{"formula": "Pm-3m ScRh3(100) on Fm-3m RbF(100)", "xc": "r²SCAN+rVV10", "remark": "this method failed a lab check: work of separation", "W_sep [J/m²]": 0.911}
{"formula": "ZrSSe/W0.75Mo0.25Te2 bilayer", "xc": "r²SCAN+rVV10", "remark": "unreliable, as it has next to no gap", "interlayer binding energy per unit area [meV/Å²]": 15.9, "vertical distance between the layers [Å]": 3.66, "interface dipole barrier [eV]": 0.226}
{"formula": "junction between SrSn0.75Zr0.25O3 and Ba0.5Ca0.5Hf0.75Ge0.25O3, pseudomorphic on Ba0.5Ca0.5Hf0.75Ge0.25O3(001)", "xc": "a dielectric-dependent hybrid + spin-orbit coupling", "remark": "this method failed a lab check: barrier for electrons", "CBM of the second layer relative to the first layer [eV]": 0.911}
{"formula": "hexagonal MoTe2(0001) with a rhombohedral RbHoS2(0001) overlayer", "xc": "r²SCAN+rVV10", "W_sep [J/m²]": 0.217, "shortest nearest-neighbor distance across the interface [Å]": 3.71, "potential step due to the interface dipole [eV]": -2.16}